Q: What does DLPNO-CCSD(T)/CBS//B3LYP-D4 plus ωB97M-V/SMD solvation with no outer waters and a literature proton hydration energy give for the aqueous equilibrium C2HF3O2 ⇌ C2F3O2⁻ + H⁺ (ligand, in any protonation state: trifluoroacetate) (remark: the same calculation in ωB97M-V/SMD missed its lab check; the method's mean absolute error on like measurements is 3.2 log units)?
A: The ionisation constant pKa at 25 °C is -0.6.

Task: estimate the a mean-field microkinetic model on rev-vdW-DF2 (worse than guessing on published processes) result for thermal ALD of RhSi on Si-terminated MnP-type RhSi(011) (axes b < a < c) from Rh(CH2CHCH2)(CO)2, then SiHCl3, then H2 (doses: 10 Pa for 2 s then 100 Pa for 10 s then 100 Pa for 10 s, with 5 s purges) (remark: this model missed its lab check; growth from the precursor alone may be false; the model has no sink for the precursor's carbon, so any that stays limits growth; no growth of RhSi, with solid C favoured; that may be false, as this functional puts deposition too far uphill).
Answer: net per-cycle Rh growth at 100 °C 0.00 atoms/nm² and net per-cycle Si growth at 100 °C 0.00 atoms/nm²

Task: estimate the ωB97M(2) with measured sublimation enthalpies result for the reaction Ru(acac)3(g) + 3/4 (CH3)3CNH2(g) → Ru(s) + 57/8 C2H4(g) + 3 CO2(g) + 3/4 HCN(g) (acac: acetylacetonate) (remark: the same calculation in ωB97M-V missed its lab check).
Answer: heat of reaction at 298 K (ΔH) 5.04 eV

Task: estimate the HSE06 on r²SCAN+rVV10 geometries result for antipolar orthorhombic (Pbca) HfO2 (clamped to the polar phase's (111) plane at +2% biaxial strain, in its own lowest orientation) (remark: not checked against measurements).
Answer: energy relative to the polar orthorhombic Pca2_1 film -3.1 meV per formula unit

Task: estimate the RPBE//rev-vdW-DF2 result for the reaction SiI3OC(CH3)(CHC(CH3)(O))* → SiI2OC(CH3)(CHC(CH3)(O))* + I* on Ni/Si-terminated NiSi(111) (remark: a lower, chelated state may have been missed; the barrier may be too low, as DFT didn't follow the whole path).
Answer: reaction barrier measured from the adsorbed reactant 0.24 eV

Task: estimate the r2SCAN result for a Zn atom (bonded to 5 O; to 4 O without the defect; 2.99 Å from the defect) at an O vacancy (charge +2; the missing O was bonded to 1 In, 1 Ga and 1 Zn; nearest metals Zn at 2.4 Å, In at 2.5 Å, Ga at 2.7 Å, Zn at 3.0 Å and In at 3.2 Å) in reduced-density amorphous InGaZnO4 (ρ = 5.53 g cm⁻³) (remark: such values missed their lab check; a learned potential made the glass).
Answer: C_Q (e²qQ/h) of ⁶⁷Zn -20.7 MHz and ηQ 0.84

Q: What does r²SCAN+rVV10//rev-vdW-DF2 give for the reaction MoI4(g) + 1/2 Si2H6(g) → Mo(s) + SiI4(g) + 3/2 H2(g) (remark: this method missed its lab check, putting depositions too far uphill)?
A: The reaction energy without zero-point or thermal corrections is -1.47 eV, the ΔG at 200 °C with each gas at 1 bar is -1.82 eV, the ΔG at 300 °C with each gas at 1 bar is -1.89 eV and the ΔG at 400 °C with each gas at 1 bar is -1.95 eV.

Q: What does LAK on r²SCAN geometries give for a Zn atom (neighbours O at 1.92, 1.94 and 2.05 Å; nearest metal Ga at 2.70 Å; 2.34 Å from the defect) at an O vacancy (charge +1; the missing O was bonded to 1 In, 1 Ga and 1 Zn; nearest metals In at 2.3 Å, Zn at 2.3 Å, Ga at 2.6 Å, Zn at 3.2 Å and Ga at 3.6 Å) in amorphous In-Ga-Zn oxide (In:Ga:Zn = 1:3:2) (remark: a learned potential made the glass; it may ionize in a larger cell; this form is never the stable one in HSE06)?
A: The site-projected s spin magnetisation (PAW sphere) is 0.042 electrons, the np↑ − np↓ within the atomic PAW sphere is 0.032 electrons and the d-orbital spin population in the atom's PAW sphere is 0.004 electrons.

Task: estimate the ωB97M-V//ωB97X-D3(BJ) result for the gas-phase dissociation TiCpCl → TiCl + Cp (remark: not checked against measurements).
Answer: BDE(0 K) 4.59 eV

Q: What does r²SCAN+rVV10 give for a surface O atom (bonded to 3 Zr; 2.3 Å below the surface's top heavy atom; one of 6 alike) of hydroxylated monoclinic ZrO2(-111) slab carrying 2.3 terminal OH groups, 2.3 bridging OH groups and 2.3 H2O molecules per square nanometer of surface?
A: The min. O-Zr bond distance is 2.06 Å and the max. O-Zr bond distance is 2.16 Å.

Q: What does ωB97M-V//PBE0-D3(BJ) give for the gas-phase reaction Pt(acac)2 → Pt(CH3C(O)CHCO)(acac) + CH3 (acac: acetylacetonate) (remark: not checked against measurements)?
A: The molar enthalpy of reaction at 298 K is 337.2 kJ mol⁻¹.

Task: estimate the PBEsol at r²SCAN's lattice result for the F–Sn complex (F_O–Sn_Si) in quartz (SiO2) (space group P3221) (charge +1, C1 symmetry, local vibrational mode: the only one, mainly a stretch of Si-F, in a phonon gap) (remark: its lab check passed, but had no case like this; may lie within the host's longitudinal optical band).
Answer: harm. freq. 888 1/cm

Task: estimate the r²SCAN+rVV10 result for cadmium-doped Hf0.5Zr0.5O2 in the polar Pca2_1 phase, Cd on 9.38% of cation sites with compensating V_O on 4.69% of O sites (fully relaxed, one Zr15Hf14Cd3O61 SQS, uniform shift-across (SA) switching path through Pbcm, O passing through the cation planes) (remark: this method missed its lab check; the polar phase is strongly distorted; a more distorted form of the stress-free polar phase is lower; real films switch at far lower fields).
Answer: theoretical intrinsic coercivity from the steepest slope of the polarization-reversal path, forward 20.0 MV/cm and intrinsic coercive field from the maximum slope of the switching path, backward 23.2 MV/cm

Q: What does transition-state theory on r²SCAN+rVV10 give for the reaction C4H12NOSi* + H2O → C4H13NOSi + OH* at a full inhibitor layer of bis(dimethylamino)dimethylsilane (bound by SiMe2(NMe2)2 + H* → SiC4H12N* + C2H7N; 3.1 per nm²) on a-Ta2O5 (4.7 OH/nm²) (lateral cell area 1.27 nm², under 10 Pa of gas) (remark: this method missed its lab check on layers' densities and losses; a lower path may exist; one patch of a glass that a learned potential made; the products lie above the transition state; the slab has a lower form)?
A: The activation energy for reaction out of the adsorbed state from the Arrhenius equation at 250 °C is 0.76 eV, the log10 A (s⁻¹), reaction from the adsorbed state, 250 °C is 12.8, the log10 of the surface reaction rate constant relative to the adsorbed state, k in s⁻¹, T = 250 °C is 5.5 and the log10 of the reactive sticking coefficient at 250 °C is -7.8.

Q: What does PBEsol + Boltzmann transport with a constant relaxation time give for SrCu (space group P63/mmc) (r2SCAN structure) (remark: the same calculation in r2SCAN missed its lab check on Hall coefficients for a constant mean free path; without dispersion, so weakly bound layers or chains may lie too far apart)?
A: The low-field Hall coefficient R0 for H ∥ a at T = 295 K is -3.28 ×10⁻¹⁰ m³/C, the ordinary weak-field Hall coefficient at 295 K with the field along the c axis (negative for electron-like carriers) is 1.91 ×10⁻¹⁰ m³/C and the directional mean of the ordinary Hall coefficient for ωcτ ≪ 1 at 295 K (RH < 0 for electrons) is -1.55 ×10⁻¹⁰ m³/C.

Q: What does PBE0-D3(BJ)/SMD//B3LYP-D4 give for the aqueous cleavage of the Si-Ge bond of SiH2(GeH3)-GeH3 (a cluster model of SiGe) by water (helped by NH3) (3 further explicit waters, etchant at 1 mol/L, an alternative to the lowest path found, associative path) (remark: this method missed its lab check; rough, as a constrained structure stands in for a saddle; ωB97M-V's barriers for Ge and SiGe are far above those from measured etch rates)?
A: The Gibbs energy of activation at 25 °C taken as the largest increase from the reactants or any preceding minimum is 77.7 kJ mol⁻¹.

Task: estimate the RPBE result for interstitial N at the Σ5 (210)[001] symmetric tilt grain boundary in fluorite NiSi2 (one solute atom per 1.30 nm²) (remark: not checked against measurements).
Answer: lowest segregation energy relative to an interstitial site in bulk NiSi2 (negative = favored) -2.26 eV

Q: What does PBEsol give for AlAs (space group F-43m) (shear plane (111), shear direction [11-2], remaining stresses zero)?
A: The true shear stress τ at γ = 1.4% is 0.44 GPa, the true shear stress τ at γ = 3.5% is 1.05 GPa, the true shear stress τ at γ = 7% is 1.95 GPa, the true shear stress τ at γ = 10.5% is 2.71 GPa, the true shear stress τ at γ = 14% is 3.33 GPa and the true shear stress τ at γ = 17.5% is 3.83 GPa.

Q: What does rev-vdW-DF2 give for substitutional Cu at a site 4.3 Å below the Rh(111) surface?
A: The Cu height above the topmost atoms of the clean surface is -4.35 Å, the off-site relaxation distance of copper is 0.02 Å, the nearest Cu–Rh separation is 2.69 Å, the Cu Bader charge is 0.21 e and the largest host-lattice atomic displacement u_max is 0.01 Å.

Task: estimate the DD-PBE0 on HSE06 geometries result for the Ti–O complex (Ti_In–O_i) in bixbyite In2O3 (charge 0, spin 1/2, on the In site with 6 O at a mean 2.19 Å, about C1 symmetry, nucleus: Ti with 7 O at 1.85 to 2.23 Å, part of the defect, 1.85 Å from the atom with the most spin) (remark: transition-metal guests' couplings missed their lab check; this charge is never the stable one; much of the isotropic part may be the PAW potential's error; the orbital term is left out, and may be large).
Answer: isotropic part of the ⁴⁷Ti hyperfine tensor 3.95 MHz

Q: What does ωB97X-D3(BJ) give for gaseous TeO3⁻ (doublet, anion of: tellurium trioxide)?
A: The harmonic vibrational frequency of mode 1 of 6 (ascending order) is 266 1/cm, the harmonic vibrational frequency of mode 2 of 6 (ascending order) is 268 1/cm, the harmonic vibrational frequency of mode 3 of 6 (ascending order) is 273 1/cm, the harmonic vibrational frequency of mode 4 of 6 (ascending order) is 787 1/cm, the harmonic vibrational frequency of mode 5 of 6 (ascending order) is 787 1/cm and the harmonic vibrational frequency of mode 6 of 6 (ascending order) is 804 1/cm.

Task: estimate the transition-state theory on ωB97M-V//r²SCAN+rVV10 result for MoO2Cl2 adsorbed on a full inhibitor layer of butylphosphonic acid (bound by BuPO3H2 + OH* → PC4H10O3* + H2O; 3.4 per nm²) on amorphous MoO3 slab with a surface OH density of 4.1 per nm², modeling the native oxide on molybdenum (lateral cell area 1.46 nm², under 10 Pa of gas) (remark: not checked against measurements; one patch of a glass that a learned potential made; with estimated vibrations).
Answer: log10 of the equilibrium fractional coverage by the intact molecule at 400 °C, ignoring reactions -8.7

Task: estimate the PBE0-D3(BJ)/SMD//B3LYP-D4 result for the aqueous cleavage of the Si-O bond of SiF3-OB(OH)3⁻ (a cluster model of borosilicate glass) by F⁻ (with 3 extra explicit water molecules and 1 M etchant, via an associative route) (remark: this method missed its lab check; the change with temperature is unreliable; continuum solvation is poor at so high a charge).
Answer: log10 of the pseudo-first-order Eyring rate constant per bond in s⁻¹ at 80 °C and 1 mol/L etchant 3.5

Task: estimate the CCSD(T)//ωB97X-D3(BJ) result for gaseous Se(tBu)Cl (name: (tert-butyl)chloroselenium) (remark: not checked against measurements).
Answer: vertical ionization energy 8.57 eV, adiabatic IP 8.47 eV, adiabatic EA 1.42 eV and first VDE of the corresponding monoanion 2.78 eV

Task: estimate the harmonic transition-state theory on rev-vdW-DF2 result for the reaction Al(CH3)3F* → Al(CH3)3* + F* on W(110) (remark: this method missed its lab check on barriers; only an estimate, as no saddle converged).
Answer: 300 °C reverse rate constant per site at unit coverages, log10(k/s⁻¹) 11.4

Task: estimate the r²SCAN-D4/SMD//B3LYP-D4 with no outer waters result for the aqueous conversion of [Sr(SO4)(H2O)7] (dodecahedral, singlet, ligand bound by 1 sulfuryl O) to [Sr(SO4)(H2O)5] (pentagonal bipyramidal, singlet, ligand bound by 2 sulfuryl O) (balanced by liquid water; ligand, in any protonation state: sulfate) (remark: not checked against measurements).
Answer: ΔG⦵ at 25 °C 6.0 kJ mol⁻¹

Q: What does r2SCAN give for the vacancy–H complex (V_O–H_i) in cuprite (Cu2O) (charge +1, D2d but nearly Td symmetry, local vibrational mode: the 2nd highest of 2) (remark: the H fills the vacancy)?
A: The mode kinetic energy fraction on the defect H is 0.99 and the tilt of the defect H atom's oscillation direction away from ⟨100⟩ is 9 degrees.

Task: estimate the PBEsol on HSE06 geometries result for the model's 7 Si atoms bonded to three O and one N in the amorphous SiO2 in a stack of GaN capped with SiO2 on its polar surfaces (remark: atoms' shifts narrowly missed their lab check; one small model of the interface; the frozen core made Si's shifts 12% too large in test molecules).
Answer: average initial-state Si 2p core-level shift relative to the mean binding energy inside the amorphous SiO2 -0.19 eV, min. initial-state Si 2p CLS (vs. a-SiO2 interior average) -0.70 eV and maximum initial-state Si 2p XPS chemical shift, measured from the mean peak position inside the amorphous SiO2 0.63 eV

Q: What does r²SCAN on HSE06 geometries give for the Sn–C complex (Sn_Si–C_i) in Si (charge -1, spin 1/2, about Cs symmetry, nucleus: Si with 3 Si at 2.34 to 2.37 Å and 1 Sn at 2.63 Å, 5.78 Å from the atom with the most spin) (remark: probably depends on the cell's size)?
A: The Voronoi atomic spin population ρ is 0.063 electrons.

Q: What does ωB97M-V//r²SCAN+rVV10 give for SiH2 on an a-Al2O3 surface with an OH density of 7.2 nm⁻² (coverage 0.90 per nm², reacted: SiOH3 (with OH from the surface, on Al)) (remark: not checked against measurements; one small patch, and a learned potential made the glass; the surface is metastable, as it has a lower form; other products may be lower)?
A: The E_ads for reactive adsorption from the gas phase (negative if exothermic) is -2.11 eV.

Q: What does LDA give for the perovskite compound SrTiO3 ((111) film at +1% biaxial strain, space group Cc, pseudocubic axes a ≤ b ≤ c) (remark: the same calculation in PBEsol on the r2SCAN+rVV10 structure missed its lab check)?
A: The electronic contribution to the permittivity along a is 6.32, the ε∞ along b is 6.29 and the ε∞ along c is 6.29.

Q: What does scalar-relativistic PBE0 give for an isolated neutral Mo–Au atom pair (lowest-lying state found, classical elastic scattering, repulsive part of the interaction, vs. relative kinetic energy) (remark: not checked against measurements)?
A: The momentum-transfer cross section at 100 eV is 5.20 Å², the momentum-transfer cross section at 300 eV is 3.42 Å², the momentum-transfer cross section at 1000 eV is 2.02 Å² and the momentum-transfer cross section at 3000 eV is 1.13 Å².